Calculated properties

- monoclinic indium gallium zinc oxide InGaZnO₄ (P2/m), Li_Zn–Va_In center, with its cations ordered, on the In site with 6 O neighbours at a mean 2.19 Å, net spin 2 μB at charge 0 and 1 μB at charge -1: r²SCAN (remark: the same atoms are lower as another defect; this method missed its lab check) trap level Et − Ev (0/−) 0.25 eV, trap depth Ec − Et (0/−) 1.54 eV
- amorphous SiO₂ with 4.1 OH/nm², reaction O-[C5H13O2Si]* + Ru(EtCp)(dmpd) → O-Ru(EtCp)* + [C5H13O2Si]dmpd (Ru(EtCp)(dmpd) = (2,4-dimethylpentadienyl)(ethylcyclopentadienyl)ruthenium) at a full inhibitor layer of trimethoxy(propyl)silane (bound by Si(nPr)(OMe)3 + H* → SiC5H13O2* + CH4O; 2.8 per nm²), 1.45 nm² cell, gas at 10 Pa: transition-state theory on rev-vdW-DF2//r2SCAN+rVV10 (remark: not checked against measurements; a structure isn't fully relaxed; from a constrained structure, not a true saddle; one patch of a glass that a learned potential made; the slab has a lower form; with estimated vibrations) log10 of the rate constant from the adsorbed state in s⁻¹ at 250 °C -40.2